DFT results

At the r2SCAN+SOC level, a Pb substitutional on Sn (Pb$_{\mathrm{Sn}}$) (next to 3 Ni and 3 Pd) in PdAuNiSn$_2$ (space group P3m1) (1 in 12) shows a density of states within about 0.4 eV of the Fermi level of 0.360 states/eV per atom.